Calculated properties

When AB-type thermal ALD of TiSi (A = TiBr4, B = SiH2I2) on Si-terminated TiSi(210) (lattice constants b < c < a) (doses: 10 Pa for 2 s then 100 Pa for 10 s, with 5 s purges) is calculated with a mean-field microkinetic model on r2SCAN+rVV10//rev-vdW-DF2 (worse than guessing on published processes) (remark: this model missed its lab check; some by-products' volatility is assumed; no growth of TiSi; that may be false, as this functional puts deposition too far uphill), the net Si atom uptake per ALD cycle at 100 °C is 0.00 atoms/nm², the net Ti atom uptake per ALD cycle at 100 °C is 0.00 atoms/nm², the net Si atom uptake per ALD cycle at 200 °C is 0.00 atoms/nm², the net Ti atom uptake per ALD cycle at 200 °C is 0.00 atoms/nm², the net Si atom uptake per ALD cycle at 300 °C is 0.00 atoms/nm² and the net Ti atom uptake per ALD cycle at 300 °C is 0.00 atoms/nm².
When P on the Ir site at the coincidence interface between IrAl(110) and O-terminated α-quartz SiO2(0001) (A = 1.27 nm² per solute, coincidence lattice of 10:6 surface meshes, azimuthal rotation 0°, SiO2 strained by 1.4% and -0.6%) is calculated with DFT (r2SCAN) (remark: not checked against measurements; an idealized interface, with no sites tried inside the SiO2; the partner has distorted; the host has moments that may be an artifact), the impurity segregation energy at the most favourable site with respect to a substitutional lattice site in bulk IrAl (negative = exothermic) is -5.47 eV.
We ran binary-encounter-Bethe (BEB) theory on G0W0 levels//ωB97X-D3(BJ) on gaseous B(OMe)3 (name: trimethoxyborane) (remark: not checked against measurements) and found that its electron-impact TICS at 12 eV is 0.160 Å², its electron-impact TICS at 15 eV is 1.31 Å², its electron-impact TICS at 20 eV is 4.42 Å², its electron-impact TICS at 30 eV is 9.52 Å², its electron-impact TICS at 50 eV is 14.2 Å² and its electron-impact TICS at 70 eV is 15.6 Å².
When a Si atom occupying an O lattice site (Si(O)) in rhombohedral lanthanum aluminium oxide is calculated with DFT (r2SCAN), the number of unpaired spins in charge state +6 is 0.0, the number of unpaired spins in charge state +4 is 0.0, the number of unpaired spins in charge state +3 is 1, the number of unpaired spins in charge state +2 is 0.0, the number of unpaired spins in charge state 0 is 0.0 and the number of unpaired spins in charge state -1 is 1.
When the dissociation of adsorbed N2H4 into adsorbed NH2NH and H on PF3-precovered Rh(111) (3.0 PF3 per nm²) (in-plane cell area 1.01 nm²) is calculated with harmonic transition-state theory on r2SCAN+rVV10//rev-vdW-DF2 (remark: the same calculation in rev-vdW-DF2 missed its lab check on clean surfaces' barriers; any barrier to entering the layer is left out; the slab's lower magnetic state isn't used), the log₁₀ of the reaction probability per gas-surface collision at 300 °C, without blocking by the layer is 0.0.
We ran PBEsol on HSE06 geometries on a Hf–Ta defect pair (Hf(Zr)–Ta(Zr)) in m-zirconium(IV) oxide (charge 0, spin 1/2, about C1 symmetry, nucleus: Zr with 7 O at 2.05 to 2.29 Å, 3.44 Å from the atom with the most spin) (remark: hardly checked against measurements for such a metal; the isotropic part is numerically unsure by about 3 MHz; the isotropic part lacks core polarization) and found that its isotropic ⁹¹Zr HFCC is -13.0 MHz.
We ran ωB97M-V//ωB97X-D3(BJ) on the gas-phase reaction MoO2Br2 + Si(NH2)3 → MoOBr2 + Si(O)(NH2)3 (second reactant: a molecular model of a K centre, which is a threefold Si with an unpaired electron; surface modeled: silicon nitride) (remark: not checked against measurements; the pair has a much lower bound form, so the molecule may stay on the site instead) and found that its reaction enthalpy ΔH_r (298 K) is 43.8 kJ/mol, its ΔG_rxn (100 °C, 1 bar) is 36.4 kJ/mol, its ΔG_rxn (200 °C, 1 bar) is 34.4 kJ/mol, its ΔG_rxn (300 °C, 1 bar) is 32.5 kJ/mol and its ΔG_rxn (400 °C, 1 bar) is 30.6 kJ/mol.
When a Ti–Y defect pair (Ti(Hf)–Y(Zr)) in ordered Hf0.5Zr0.5O2 (space group Pc, #7) (polar orthorhombic phase, Hf and Zr in alternate (001) planes, charge 0, spin 1/2, about C1 symmetry, nucleus: O with 1 Ti at 2.03 Å, 1 Hf at 2.11 Å, 1 O at 2.23 Å and 1 Y at 2.38 Å, with the most spin) is calculated with r2SCAN on HSE06 geometries (remark: a lower, rearranged state exists; in a test radical the isotropic part was over 25% off the all-electron value), the ¹⁷O Fermi contact term is -82.0 MHz and the anisotropic part b of the ¹⁷O hyperfine interaction (A∥ = a_iso + 2b) is -73.9 MHz.
We ran TASK on substitutional Ti on the Si sublattice with added H, near the interface of HfO2/SiO2 on Si0.75Ge0.25(001) with the in-plane lattice constant of Si (3.2 Å into the Si0.75Ge0.25 from interface 1, its upper (001) face against SiO2) (remark: one site in one model; the passivant doesn't stay bonded at the defect; includes a wider rearrangement of the stack; not checked against measurements) and found that its thermodynamic charge transition level ε(+1/0) referenced to the Si0.75Ge0.25 valence band maximum is 0.23 eV, its thermodynamic charge transition level ε(+1/-1) referenced to the Si0.75Ge0.25 valence band maximum is 0.19 eV and its thermodynamic charge transition level ε(0/-1) referenced to the Si0.75Ge0.25 valence band maximum is 0.16 eV.
We ran harmonic transition-state theory on rev-vdW-DF2 on the reaction Cu(P(CH3)3)(acac)* → Cu(CH3C(O)CHC(CH2)O)(P(CH3)3)* + H* on Al/Cu-terminated η2-CuAl(001) (axes b < c < a) (acac: acetylacetonate) (remark: this method missed its lab check on barriers) and found that its log10 of the forward rate constant in s⁻¹ at 200 °C is 6.4, its log10 of the forward rate constant in s⁻¹ at 300 °C is 7.3, its log10 of the forward rate constant in s⁻¹ at 400 °C is 8.0 and its log10 of the probability of reaction per surface impingement from the gas at 300 °C is 0.0.
We ran harmonic transition-state theory on r2SCAN+rVV10//rev-vdW-DF2 on SiI* + H* → HI* + Si* on an Co/Si-terminated CoSi2(110) slab (remark: the same calculation in rev-vdW-DF2 missed its lab check on barriers; only an estimate, as no saddle converged) and found that its log10 of the forward rate constant in site⁻¹ s⁻¹ at 200 °C and unit coverages is -7.9, its log10 of the forward rate constant in site⁻¹ s⁻¹ at 300 °C and unit coverages is -4.2, its log10 of the forward rate constant in site⁻¹ s⁻¹ at 400 °C and unit coverages is -1.6 and its log10(k_rev/s⁻¹) at 300 °C, per site at unit coverages is 8.8.
We ran r2SCAN+rVV10 on a neutral Ga atom on Si's site in clean Si(001)-2×1, strained by −3.0% in its plane (2.22 nm² cell) (remark: this method missed its lab check; may include the trapping of the dopant's carrier) and found that its E_seg(9→1), top layer, negative = favourable is -1.02 eV, its E_seg, 9th → 2nd layer (negative if favorable) is -0.44 eV, its E_seg, 9th → 3rd layer, between dimer rows (negative if favorable) is -0.23 eV, its segregation energy from layer 9 to layer 3 (beneath a dimer row), negative if favorable is -0.48 eV, its segregation energy to the 4th atomic layer from the 9th, between the dimer rows (negative = energetically favored) is -0.15 eV and its E_seg(9→4), site below a dimer row, negative = favourable is -0.11 eV.